Simulation summary

An O atom (bonded to 1 In and 2 Ga; 3.27 Å from the defect) at an O vacancy holding one H (charge -1; as H on metal; the missing O was bonded to 1 In and 2 Ga; nearest metals In at 1.8 Å, Ga at 2.0 Å, Ga at 2.2 Å, Ga at 3.3 Å and Ga at 3.5 Å) in amorphous In-Ga-O with In:Ga = 1:5 was studied in HSE06 on r2SCAN geometries (remark: such values missed their lab check; a learned potential made the glass; metals trap two of the electrons, and in HSE06 such forms are almost never as stable as charge +1), where its quadrupole coupling C_Q of ¹⁷O equals -2.90 MHz.

The recoil ejection of O from the surface of unterminated wurtzite-phase ZnO(10-10) (O recoil at polar 50° from the outward normal, random open azimuth, O outermost with 3 bonds to surface Zn atoms, 1.34 nm² slab cell, 0 K) was studied in PBEsol on r2SCAN geometries (remark: not checked against measurements), where its frozen-atom removal energy (to take neutral O far away with every atom frozen) equals 6.48 eV.

Within r²SCAN, N on O's site next to W on In's site in bixbyite In2O3 (space group Ia-3) (charge +2, C1 symmetry, atom: the defect's N, with 1 W, 3 In and 4 O as neighbours) is found to have an on-site force constant (stiffest axis, with all other atoms held) of 38.9 eV/Å², an on-site force constant (middle axis, with all other atoms held) of 8.70 eV/Å² and an on-site force constant (softest axis, with all other atoms held) of 6.74 eV/Å².

An A-step kink (close-packed edge, square microfacet) on (111) terraces of iridium (space group Fm-3m) (from the unreconstructed (659) vicinal surface, kink spacing 9.5 Å, terrace width 8.9 Å) was studied in LDA on rescaled PBEsol geometries (remark: the same calculation in r2SCAN+rVV10 missed its lab check; not converged with the slab's thickness or the k-mesh), where its kink formation energy equals 303 meV, its mean distance between thermal kinks (estimated at 25 °C for independent kinks) equals 18000 nm, its mean distance between thermal kinks (estimated at 200 °C for independent kinks) equals 230 nm and its mean distance between thermal kinks (estimated at 400 °C for independent kinks) equals 26 nm.